Simulation summary

compound  symmetry  case  method  result
2H-BaNiO₃  P6₃/mmc, no. 194  +2% (112̄0) biaxial strain, out-of-plane dimension fixed  hybrid DFT (HSE06)  mean nearest-neighbor separation 2.062 Å; shortest Ni–neighbor distance in the first coordination shell 1.870 Å; longest Ni bond length in the first coordination shell 1.870 Å
AsFeO₆Sr₂  I4/m, no. 87  FM spin arrangement  HLE17  largest local spin magnetic moment μ_spin 3.973 μ_B; median photon energy of the optical transitions 4.107 eV
ZrTiMoPd intermetallic  P4mm, no. 99  -  mBEEF  V/N 16.9 A^3/atom
ordered Si₂Se₂.₅S₀.₅  C2/m, no. 12  -  DFT (r2SCAN)  V/N 20.6 A^3/atom